Calculated properties

We ran LDA on the MgIn2Po4 (101) surface (I-42m) (5.7 Å thick film) (remark: doubtful: it includes the strain energy of another functional's geometry) and found that its specific surface energy is 0.30 J m-2. We ran MACE-MPA-0 (machine-learned potential) on the Cu4ZrS4 (001) surface (I-42m) (5.3 Å thick film) and found that its specific surface energy is 0.36 J m-2. When the Pt4ZnAl3 (100) surface (I4/mmm) (6.0 Å thick film) is calculated with r²SCAN+SOC (remark: doubtful: it includes the strain energy of another functional's geometry), the specific surface energy is 1.67 J m-2. We ran HSE06 on the Ni2AuCuSn4 (10-10) surface (P-3m1) (10.5 Å thick film) (remark: doubtful: it includes the strain energy of another functional's geometry) and found that its specific surface energy is 1.03 J m-2. When the (100) surface of SrMg2Ir2 (I4/mmm) (10.9 Å film) is calculated with revTPSS (remark: doubtful: it includes the strain energy of another functional's geometry), the specific surface energy is 1.34 J m-2. We ran r2SCAN on the In2AlN3 (11-20) surface (P-3m1) (7.9 Å thick film) and found that its specific surface energy is 1.90 J m-2. When the TaCoNiAl (110) surface (F-43m) (4.2 Å thick film) is calculated with SOGGA (remark: doubtful: it includes the strain energy of another functional's geometry), the specific surface energy is 2.40 J m-2. We ran vdW-DF2 on the HfZrCoNi (110) surface (Amm2) (3.8 Å thick film) (remark: doubtful: it includes the strain energy of another functional's geometry) and found that its specific surface energy is 1.69 J m-2. When the Zr3Co2PdAl3 (10-10) surface (P-62m) (18.0 Å thick film) is calculated with MACE-MPA-0 (machine-learned potential), the specific surface energy is 1.95 J m-2. We ran r²SCAN+rVV10 on the (11-20) surface of BaCo2F6 (P-31m) (10.6 Å film) (remark: doubtful: it includes the strain energy of another functional's geometry) and found that its specific surface energy is 0.62 J m-2. We ran HSE06 on the Au3In5Sn (010) surface (Imm2) (13.9 Å thick film) (remark: doubtful: it includes the strain energy of another functional's geometry) and found that its specific surface energy is 0.63 J m-2. We ran HISS on the Zr6AlAs2 (10-10) surface (P-62m) (6.3 Å thick film) (remark: doubtful: it includes the strain energy of another functional's geometry) and found that its specific surface energy is 1.84 J m-2.